Ag2CuF6 in P21/c, at 300 K by r²SCAN → median free path (heat carriers) 4.9 nm, median speed (heat carriers) 1.7 km/s, median lifetime (heat carriers) 2.7 ps
MnFe<sub>3</sub>Te<sub>4</sub> in Cm, monoclinic, at 300 K by r²SCAN → median free path (heat carriers) 72 nm, median speed (heat carriers) 1.6 km/s, median lifetime (heat carriers) 42 ps
Sr<sub>3</sub>Fe<sub>2</sub>O<sub>5</sub>Br<sub>2</sub> in I4/mmm, tetragonal, at 300 K by r2SCAN+U+rVV10 → median free path (heat carriers) 12 nm, median speed (heat carriers) 2.5 km/s, median lifetime (heat carriers) 5.2 ps
rutile SnO<sub>2</sub>, at 600 K by r²SCAN → median free path (heat carriers) 31 nm, median speed (heat carriers) 3.7 km/s, median lifetime (heat carriers) 7.8 ps
weberite-type Ag<sub>2</sub>NiCrF<sub>7</sub> in Imma, orthorhombic, at 300 K by r2SCAN+U → median free path (heat carriers) 1.0 nm, median speed (heat carriers) 1.7 km/s, median lifetime (heat carriers) 0.71 ps
Ba<sub>2</sub>MnTiO<sub>6</sub> in R-3m, rhombohedral, at 600 K by r2SCAN+U → median free path (heat carriers) 21 nm, median speed (heat carriers) 3.1 km/s, median lifetime (heat carriers) 6.5 ps
NaLa<sub>2</sub>OsO<sub>6</sub> in P2<sub>1</sub>/c, monoclinic, at 600 K by r²SCAN → median free path (heat carriers) 16 nm, median speed (heat carriers) 2.6 km/s, median lifetime (heat carriers) 5.4 ps
SiAsS in P-1, triclinic, at 600 K by r2SCAN+rVV10 → median free path (heat carriers) 27 nm, median speed (heat carriers) 3.0 km/s, median lifetime (heat carriers) 8.3 ps
Sr<sub>2</sub>FeO<sub>3</sub>Cl in P4/nmm, tetragonal, at 600 K by r2SCAN+U → median free path (heat carriers) 8.3 nm, median speed (heat carriers) 2.7 km/s, median lifetime (heat carriers) 2.8 ps
Na<sub>8</sub>TiAs<sub>4</sub> in Fd-3m, cubic, at 300 K by r²SCAN → median free path (heat carriers) 22 nm, median speed (heat carriers) 2.2 km/s, median lifetime (heat carriers) 7.2 ps
Ca<sub>2</sub>V<sub>2</sub>O<sub>7</sub> in P-1, triclinic, at 300 K by r²SCAN → median free path (heat carriers) 8.8 nm, median speed (heat carriers) 2.9 km/s, median lifetime (heat carriers) 2.8 ps
AuAlS<sub>2</sub> in R-3m, rhombohedral, at 600 K by r²SCAN → median free path (heat carriers) 20 nm, median speed (heat carriers) 3.4 km/s, median lifetime (heat carriers) 5.9 ps
Li2CdSiO4 in Pmn21, at 300 K by r²SCAN → median free path (heat carriers) 72 nm, median speed (heat carriers) 2.6 km/s, median lifetime (heat carriers) 22 ps
MnZrSe3 in P21/m, at 600 K by r2SCAN+rVV10 → median free path (heat carriers) 6.0 nm, median speed (heat carriers) 1.9 km/s, median lifetime (heat carriers) 3.0 ps
RhSF in P3m1, trigonal, at 300 K by r2SCAN+rVV10 → median free path (heat carriers) 62 nm, median speed (heat carriers) 3.3 km/s, median lifetime (heat carriers) 15 ps
TiFeRhGa in F-43m, cubic, at 600 K by r²SCAN → median free path (heat carriers) 13 nm, median speed (heat carriers) 2.9 km/s, median lifetime (heat carriers) 5.4 ps